AcAgBi2 (P4/nmm) by r²SCAN+rVV10 → magnetization M 0.00 μB/atom